rev-vdW-DF2 gives the elementary step CH3C(C)CHC(CH)CH3* + O* → CH3C(CH)CHC(C)CH2* + OH* on Ru(10-15) a d(C–H) at the transition state for the bond being cleaved of 1.44 Å, a forming H-O bond distance at the TS of 1.20 Å, a rigid-slab imaginary frequency at the first-order saddle point, given as a positive number of 1437 cm-1, a Q_ads^TS (Bader, net) of -1.73 e and a ZPVE correction to the forward barrier height of -0.10 eV.
rev-vdW-DF2 gives the reaction CH3* → CH2* + H* on Rh(111) precovered with 6.0 CH3 per nm² (1.01 nm² cell) (remark: the search may have missed a lower arrangement of the layer) a d(C–H) at the transition state for the bond being cleaved of 1.67 Å, a rigid-slab imaginary frequency at the first-order saddle point, given as a positive number of 670 cm-1, a Q_ads^TS (Bader, net) of -0.19 e and a ZPVE correction to the forward barrier height of -0.08 eV.
rev-vdW-DF2 predicts that the reaction Mo(N(CH3)2)2* → Mo(CH3NCH2)(N(CH3)2)* + H* on Mo(111) has a d(C–H) at the transition state for the bond being cleaved of 1.57 Å, a rigid-slab imaginary frequency at the first-order saddle point, given as a positive number of 897 cm-1, a Q_ads^TS (Bader, net) of -0.62 e and a ZPVE correction to the forward barrier height of -0.16 eV.
rev-vdW-DF2 gives the elementary step CH3C(O)CC(CH3)O* + * → CH3C(O)CC(CH2)O* + H* on Ir(211) (remark: the barrier may be too low, as DFT didn't follow the whole path) a d(C–H) at the transition state for the bond being cleaved of 1.93 Å, a rigid-slab imaginary frequency at the first-order saddle point, given as a positive number of 105 cm-1, a Q_ads^TS (Bader, net) of -0.73 e and a ZPVE correction to the forward barrier height of -0.17 eV.